Within r2SCAN meta-GGA, monoclinic Ni₂FeSe₄ (#12) is found to have a 3d-projected electron count per Ni site in the occupied bands of 8.6, an occupied Ni 3d band center relative to the Fermi level of -2.58 eV, a 3d-projected electron count per Fe site in the occupied bands of 6.4, an occupied Fe 3d band center relative to the Fermi level of -3.73 eV, a 4p-projected electron count per Se site in the occupied bands of 4.6 and an occupied Se 4p band center relative to the Fermi level of -3.71 eV. Within r2SCAN meta-GGA, tetragonal Rb₂PaUO₆ (#123) is found to have a computed direct band gap of 1.68 eV and a computed band gap in the presence of spin-orbit coupling of 1.22 eV. DyOsB4 (Pbam) was studied in r2SCAN meta-GGA, where its absorption cross section per unit volume of a small sphere in water from 400 to 700 nm equals 10 μm²/μm³ and its absorption cross section per unit volume of a small sphere in water from 700 to 1350 nm equals 6.8 μm²/μm³. Within r2SCAN meta-GGA, tetragonal Cd₅OS₄ (#119) is found to have a me* (∥ ab) of 0.16 m₀ and an electron mass parallel to the c-axis of 0.15 m₀. Within r2SCAN meta-GGA, tetragonal Ir₂CrGa (#139) is found to have a magnitude of the Cr spin magnetic moment with spin-orbit coupling of 2.47 Bohr magnetons. orthorhombic LaPtZn₂Ga (#44) was studied in r2SCAN meta-GGA, where its 5d-projected electron count per La site in the occupied bands equals 2.3, its occupied La 5d band center relative to the Fermi level equals -2.48 eV, its 4f-projected electron count per La site in the occupied bands equals 0.2, its occupied La 4f band center relative to the Fermi level equals -1.74 eV, its 5d-projected electron count per Pt site in the occupied bands equals 9.1 and its occupied Pt 5d band center relative to the Fermi level equals -3.42 eV. Within r2SCAN+rVV10, K2SrPaSe4 (P2/m) is found to have a volume of 31.1 A^3/atom. La6NiOs2Br3 (C2/m) was studied in r2SCAN+rVV10, where its DOS at the Fermi level equals 0.37 per eV per atom. tetragonal La₂PdGa₇ (#99) was studied in r2SCAN meta-GGA, where its EFG tensor eigenvalue Vzz for Pd equals -1.21 ×10²¹ V/m², its electric field gradient asymmetry η at the palladium nucleus equals 0.00, its absolute value of eQV_zz/h at the palladium nucleus equals 19.3 MHz and its Pd NQR frequency ν_NQR (highest line) equals 5.80 MHz. Within r2SCAN+rVV10 shifted to the HSE06 gap, monoclinic Sn₂OF₂ (#11) is found to have a n∞ of 2.16, a high-frequency dielectric constant ε∞ of 4.67, a refractive index at 589 nm of 2.29, an optical birefringence (λ → ∞) of 0.169, an optical birefringence at 589 nm of 0.230 and a direct absorption onset at α = 1 μm⁻¹ of 3.52 eV. triclinic Li₂PbSnCl₈ (#2) was studied in r2SCAN+rVV10, where its average Li Bader charge equals 0.90 e, its average Pb Bader charge equals 1.36 e, its average Sn Bader charge equals 2.14 e and its average Cl Bader charge equals -0.66 e. Within r2SCAN+U+rVV10, monoclinic NaTl₃Fe₂Cl₈ (#5) is found to have a nearest-neighbour Fe–Cl distance of 2.27 Å, a nearest-neighbour Na–Cl distance of 2.68 Å and a nearest-neighbour Tl–Cl distance of 3.09 Å. Within r2SCAN+rVV10, monoclinic C₃₂H₃₂N₂O₄Zn (#5) is found to have a mean Bader basin volume V_Bader of N of 12.9 Å3, a mean Bader basin volume V_Bader of H of 6.7 Å3, a mean Bader basin volume V_Bader of Zn of 11.2 Å3, a mean Bader basin volume V_Bader of C of 10.0 Å3 and a mean Bader basin volume V_Bader of O of 15.2 Å3. tetragonal WPt₆Ga (#123) was studied in r2SCAN meta-GGA, where its average W Bader charge equals 1.42 e, its average Pt Bader charge equals -0.39 e and its average Ga Bader charge equals 0.91 e. Zr6Ni16Ge7 (Fm-3m) was studied in r2SCAN meta-GGA, where its real part of the dielectric function at 633 nm equals -0.86 and its ε2 at 633 nm equals 24. Er3Pd20P6 (Fm-3m) was studied in r2SCAN meta-GGA, where its real part of the dielectric function at 633 nm equals -2.3 and its ε2 at 633 nm equals 14. triclinic BaCoNb₂O₈ (#2) was studied in r2SCAN+U shifted to the HSE06 gap, where its direct absorption onset at α = 1 μm⁻¹ equals 3.08 eV, its computed optical absorption onset relative to Eg equals 0.06 eV, its direct absorption onset at α = 10 μm⁻¹ equals 3.17 eV, its absorption coefficient at 589 nm from direct transitions equals 0.00 per μm and its ideal solar conversion efficiency of a 0.5 micron thick PV cell without phonon-assisted absorption equals 3.8 %. CoTe (P63/mmc) was studied in r2SCAN meta-GGA, where its EFG tensor eigenvalue Vzz for Co equals 2.44 ×10²¹ V/m², its electric field gradient asymmetry η at the cobalt nucleus equals 0.46, its absolute value of eQV_zz/h at the cobalt nucleus equals 24.8 MHz, its Co NQR frequency ν_NQR (highest line) equals 5.20 MHz, its EFG tensor eigenvalue Vzz for Te equals -12.6 ×10²¹ V/m² and its electric field gradient asymmetry η at the tellurium nucleus equals 0.90. tetragonal Ti₃Rh₄Au (#123) was studied in r2SCAN meta-GGA, where its nearest-neighbour Ti–Rh distance equals 2.59 Å and its nearest-neighbour Rh–Au distance equals 2.80 Å. Within r2SCAN meta-GGA, monoclinic Rb₂KTbF₆ (#14) is found to have an effective mass of electrons along the crystallographic b axis of 0.55 m₀ and an effective mass of electrons in the plane perpendicular to that direction of 0.54 m₀. Na2LiNiCl6 (P1) was studied in r2SCAN+U, where its hole effective mass mh* at 12° to the [011̄] axis equals 1.2 m₀, its hole effective mass mh* at 12° to the [011] axis equals 5.2 m₀ and its hole mass 4° off the bc-plane normal equals 29 m₀. Within r2SCAN meta-GGA, orthorhombic KPtPaS₃ (#63) is found to have a mean Bader basin volume V_Bader of K of 20.7 Å3, a mean Bader basin volume V_Bader of Pt of 21.4 Å3, a mean Bader basin volume V_Bader of Pa of 18.6 Å3 and a mean Bader basin volume V_Bader of S of 27.0 Å3. Within r2SCAN meta-GGA, trigonal ordered Rb₁.₅Na₀.₅BeH₄ (#164) is found to have an average Rb Bader charge of 0.81 e, an average Na Bader charge of 0.84 e, an average Be Bader charge of 1.62 e and an average H Bader charge of -0.81 e. Within r2SCAN meta-GGA, monoclinic LaCuSnS₃ (#11) is found to have a nearest-neighbour Cu–S distance of 2.36 Å, a nearest-neighbour Sn–S distance of 2.58 Å and a nearest-neighbour La–S distance of 2.92 Å.